r2SCAN ΔSCF gives a Ga–Pt defect pair (Ga(Si)–Pt(Si)) in diamond cubic elemental silicon (charge -1, atom: Ga with 3 Si at 2.39 to 2.41 Å and 1 Pt at 2.49 Å, part of the defect) (remark: such values missed their lab check, which had only other elements; the ground state's spin is unsure; one k-point can split like atoms by about 0.3 eV) a Ga 2p BE shift due to initial-state effects, relative to the Ga-on-Si defect at q = -1 of 0.29 eV.
r2SCAN ΔSCF predicts that an O–vacancy defect pair (O(P)–V(Ga)) in zinc-blende gallium monophosphide (charge -2, atom: Ga with 1 O at 1.99 Å and 3 P at 2.38 to 2.40 Å, 2.0 Å from the defect) (remark: such values missed their lab check, which had only other elements; one k-point can split like atoms by about 0.3 eV) has a Ga 2p initial-state CLS vs. defect-free bulk of -0.27 eV and a screening contribution to the Ga 2p binding-energy shift with respect to the pristine crystal of 0.22 eV.
PBEsol ΔSCF on HSE06 geometries predicts that a Ga atom (bonded to 1 H at 1.54 Å and 3 O at 1.81 to 1.87 Å; bonded to the added H; 2.8 Å into the amorphous SiO2 from the interface at the N face (000-1) of GaN) at interstitial H (charge -1; 4.0 Å into the amorphous SiO2 from the interface at the N face (000-1) of GaN) in a stack of GaN/SiO2 heterostructure formed on the polar surfaces of GaN (remark: atoms' shifts narrowly missed their lab check; one small model of the interface; atoms move off their sites) has an initial-state term of ΔEB(Ga 2p) relative to the same atom in the defect-free model of -1.08 eV and a contribution of final-state screening to the gallium 2p XPS shift compared with the same atom without the defect of 0.14 eV.
r2SCAN ΔSCF predicts that a Si–vacancy defect pair (Si(Sb)–V(Sb)) in zinc-blende gallium(III) antimonide (charge +2, atom: Ga with 1 Si at 2.39 Å and 2 Sb at 2.64 Å, 2.4 Å from the defect) (remark: such values missed their lab check, which had only other elements; one k-point can split like atoms by about 0.3 eV) has a Ga 2p initial-state CLS vs. defect-free bulk of 0.59 eV.